Simulation summary

* an adlayer of iPr-amd on Al/Ni-terminated NiAl(110), 1.64 nm² cell, iPr-amd: N,N'-diisopropylacetamidinate: optB88-vdW//rev-vdW-DF2 (remark: not checked against measurements) coverage-dependent average formation energy per adsorbate, θ = 0.6 nm⁻², relative to CH4, NH3 and H2 in the gas phase 5.15 eV, coverage-dependent average formation energy per adsorbate, θ = 1.2 nm⁻², relative to CH4, NH3 and H2 in the gas phase 5.11 eV, coverage-dependent average formation energy per adsorbate, θ = 1.8 nm⁻², relative to CH4, NH3 and H2 in the gas phase 5.35 eV
* formation of C* and N* from CN* on the Ru(0001) facet with N preadsorbed at an areal density of 5.9 nm⁻², periodic surface cell of 1.02 square nanometres: harmonic transition-state theory on RPBE//rev-vdW-DF2 lg(k_fwd/s⁻¹) at 200 °C -12.0, lg(k_fwd/s⁻¹) at 300 °C -7.7, lg(k_fwd/s⁻¹) at 400 °C -4.7, log10 kb (s⁻¹ per site, unit coverages) at 300 °C -1.7